DFT results

1. 3R-CaSi2 (R-3m): DFT (r2SCAN) real part of the dielectric function at 633 nm 17, ε″(633 nm) 7.1
2. AlVGe (P4/nmm): DFT (r2SCAN) real part of the dielectric function at 633 nm 11, ε″(633 nm) 19
3. Ga2Au4MgBa (R-3m): DFT (r2SCAN) real part of the dielectric function at 633 nm -6.3, ε″(633 nm) 15
4. W2Ti4Si3C3 (C2/c): DFT (r2SCAN) real part of the dielectric function at 633 nm 2.3, ε″(633 nm) 17
5. Mg3TiIr2 (Fd-3m): DFT (r2SCAN) real part of the dielectric function at 633 nm 15, ε″(633 nm) 21
6. Hf2Au2In (P42/mnm): DFT (r2SCAN) real part of the dielectric function at 633 nm -0.25, ε″(633 nm) 26
7. TlK2Te2 (Ibam): r²SCAN+rVV10 real part of the dielectric function at 633 nm 4.0, ε″(633 nm) 4.7
8. A15 Ti3Hg (Pm-3n): DFT (r2SCAN) real part of the dielectric function at 633 nm -8.6, ε″(633 nm) 21
9. Ir4MgY2Ge3 (P-4m2): DFT (r2SCAN) real part of the dielectric function at 633 nm 3.0, ε″(633 nm) 18
10. Al8Cu3Y3 (Immm): DFT (r2SCAN) real part of the dielectric function at 633 nm 3.4, ε″(633 nm) 28
11. SnAg3Y4 (I4/mmm): DFT (r2SCAN) real part of the dielectric function at 633 nm -1.1, ε″(633 nm) 14
12. Sn3Ni4Ca2Ge (P-4m2): DFT (r2SCAN) real part of the dielectric function at 633 nm -7.1, ε″(633 nm) 10
13. Al11Ca3 (Immm): DFT (r2SCAN) real part of the dielectric function at 633 nm -3.1, ε″(633 nm) 30
14. Zn5Ir2La5 (C2/m): DFT (r2SCAN) real part of the dielectric function at 633 nm -4.7, ε″(633 nm) 12
15. Cu5Rh2 (C2/c): DFT (r2SCAN) real part of the dielectric function at 633 nm -11, ε″(633 nm) 27
16. In2Zn2Mg3 (C2/m): DFT (r2SCAN) real part of the dielectric function at 633 nm -22, ε″(633 nm) 28